With DFT (r2SCAN), we obtain for orthorhombic In₃WO₆ (Amm2) a net magnetic moment of 0.00 μB per atom.
Calculations on chalcocyanite (CuSO₄) with r2SCAN+U yield a net magnetic moment of 0.00 μB per atom.
With r2SCAN+rVV10, we obtain for Ga3Br5 (Cm) a net magnetic moment of 0.00 μB per atom.
With r2SCAN+rVV10, we obtain for monoclinic AgTaSb₂S₆ (P2₁) a net magnetic moment of 0.00 μB per atom.
Calculations on Ca4ScO4N (I4/mmm) with r2SCANh yield a net magnetic moment of 0.00 μB per atom.
With DFT (r2SCAN), we obtain for trigonal MgZnMo₂N₄ (P3̄m1) a net magnetic moment of 0.00 μB per atom.
Calculations on Ruddlesden–Popper Sr₂FeO₃F with r2SCAN+U yield a net magnetic moment of 0.00 μB per atom.
Calculations on Sr2SnWO6 (P21/c) with DFT (r2SCAN) yield a net magnetic moment of 0.00 μB per atom.
With r2SCAN+U, we obtain for monoclinic Nd₄Cu₅O₁₁ (C2/m) (remark: 4f moments left out) a net magnetic moment of 0.00 μB per atom.
Calculations on Sb2SiSe7 (P-1) with r2SCAN+rVV10 yield a net magnetic moment of 0.00 μB per atom.
With DFT (r2SCAN), we obtain for YTi2N2 (Immm) a net magnetic moment of 0.00 μB per atom.
With r2SCAN+rVV10, we obtain for monoclinic Cr₂Bi₃ (P2₁/c) a net magnetic moment of 0.01 μB per atom.
Calculations on orthorhombic VOsSi (Pnma) with DFT (r2SCAN) yield a net magnetic moment of 0.00 μB per atom.
With DFT (r2SCAN), we obtain for rhombohedral Sr₄Ru₂WO₁₂ (R3̄) a net magnetic moment of 0.00 μB per atom.
With DFT (r2SCAN), we obtain for SrIrGa (P4/nmm) a net magnetic moment of 0.00 μB per atom.
Calculations on triclinic TiGeNbTe₄ (P1̄) with r2SCAN+rVV10 yield a net magnetic moment of 0.00 μB per atom.